DFT results

PoBiBr (P3m1, no. 156)
functional: r2SCAN+rVV10
optical absorption threshold at 10 per micron: 1.859 eV
spectral reflectance at 589 nm: 42.53 %
RI at 589 nm: 4.590
absorption index k at 589 nm: 0.835
RI at 193 nm: 0.677
absorption index k at 193 nm: 1.321

CuAg₃S₂ (I4₁/a, no. 88), under biaxial strain of +0.8% in the (001) plane
functional: DFT-HSE06
optical absorption threshold at 10 per micron: 2.659 eV
spectral reflectance at 589 nm: 28.58 %
RI at 589 nm: 3.295
RI at 193 nm: 1.978
absorption index k at 193 nm: 1.750

PtHfS₃Te (P3m1, no. 156)
functional: TPSS
optical absorption threshold at 10 per micron: 1.306 eV
spectral reflectance at 589 nm: 37.18 %
RI at 589 nm: 3.490
absorption index k at 589 nm: 1.436
RI at 193 nm: 1.915
absorption index k at 193 nm: 2.023

MgZnGeO4 (Cm), on the lattice of MgZnHfO4
functional: DFT-PBEsol
remark: doubtful: a control may not isolate what it is meant to, or may not be quite as described
optical absorption threshold at 10 per micron: 3.010 eV
spectral reflectance at 589 nm: 14.39 %
RI at 589 nm: 2.194
absorption index k at 589 nm: 0.224
RI at 193 nm: 2.011
absorption index k at 193 nm: 0.820

CdAs2 (I4122)
functional: DFT-PBEsol
optical absorption threshold at 10 per micron: 1.546 eV
spectral reflectance at 589 nm: 51.02 %
RI at 589 nm: 5.279
absorption index k at 589 nm: 1.921
RI at 193 nm: 1.141
absorption index k at 193 nm: 2.244

BiBa₂SbO₆ (R3̄, no. 148), ε_biax = +1% in the (0001) plane, all other strains zero
functional: GW (G₀W₀@HSE06)
optical absorption threshold at 10 per micron: 4.451 eV
spectral reflectance at 589 nm: 13.19 %
RI at 589 nm: 2.140
absorption index k at 589 nm: 0.000
RI at 193 nm: 2.268
absorption index k at 193 nm: 1.036

cadmium metaniobate (CdNb₂O₆) (C2/m, no. 12), under biaxial strain of -2.4% in the (001) plane
functional: DFT-r2SCAN
optical absorption threshold at 10 per micron: 4.585 eV
spectral reflectance at 589 nm: 14.66 %
RI at 589 nm: 2.241
absorption index k at 589 nm: 0.000
RI at 193 nm: 2.142
absorption index k at 193 nm: 1.446

SnHf₂S₄Se₂ (P3m1, no. 156), under biaxial strain of +1.5% in the (0001) plane
functional: r2SCANh
optical absorption threshold at 10 per micron: 2.670 eV
spectral reflectance at 589 nm: 26.54 %
RI at 589 nm: 3.125
absorption index k at 589 nm: 0.002
RI at 193 nm: 2.485
absorption index k at 193 nm: 1.703

ZnN₄H₈Cl₂ (C2/m, no. 12)
functional: DD-r2SCANH
optical absorption threshold at 10 per micron: 8.788 eV
spectral reflectance at 589 nm: 5.849 %
RI at 589 nm: 1.638
absorption index k at 589 nm: 0.000
RI at 193 nm: 1.781
absorption index k at 193 nm: 0.000

ZnLi₂SiS₂Te₂ (C2, no. 5)
functional: HSE12s
optical absorption threshold at 10 per micron: 3.493 eV
spectral reflectance at 589 nm: 18.95 %
RI at 589 nm: 2.542
absorption index k at 589 nm: 0.000
RI at 193 nm: 2.415
absorption index k at 193 nm: 1.461

Au₃K₂CsSb₂ (R3̄m, no. 166)
functional: DFT-HSE06
optical absorption threshold at 10 per micron: 2.210 eV
spectral reflectance at 589 nm: 33.39 %
RI at 589 nm: 3.719
absorption index k at 589 nm: 0.256
RI at 193 nm: 1.214
absorption index k at 193 nm: 1.237

SnZrBaO₅ (C2/c, no. 15)
functional: DFT-HSE06
optical absorption threshold at 10 per micron: 5.289 eV
spectral reflectance at 589 nm: 9.860 %
RI at 589 nm: 1.915
absorption index k at 589 nm: 0.000
RI at 193 nm: 2.510
absorption index k at 193 nm: 0.454

Pb₃MgS₂SeTe (I4mm, no. 107), uniaxial [110] strain of +0.8%
functional: DFT-r2SCAN
optical absorption threshold at 10 per micron: 1.785 eV
spectral reflectance at 589 nm: 43.07 %
RI at 589 nm: 4.546
absorption index k at 589 nm: 1.087
RI at 193 nm: 1.327
absorption index k at 193 nm: 1.881

Föppl-structure lithium peroxide
functional: DD-r2SCANH
optical absorption threshold at 10 per micron: 7.464 eV
spectral reflectance at 589 nm: 4.931 %
RI at 589 nm: 1.571
absorption index k at 589 nm: 0.000
RI at 193 nm: 1.749
absorption index k at 193 nm: 0.001

GaIn₅P₃Sb₃ (Pmm2, no. 25)
functional: SCAN0
optical absorption threshold at 10 per micron: 2.326 eV
spectral reflectance at 589 nm: 32.06 %
RI at 589 nm: 3.570
RI at 193 nm: 1.510
absorption index k at 193 nm: 2.845

Ti₂HfSiO₈ (Pmmn, no. 59), in the HfSn₂SiO₈ lattice
functional: DFT-r2SCAN
optical absorption threshold at 10 per micron: 2.901 eV
spectral reflectance at 589 nm: 20.18 %
RI at 589 nm: 2.631
absorption index k at 589 nm: 0.001
RI at 193 nm: 2.313
absorption index k at 193 nm: 1.079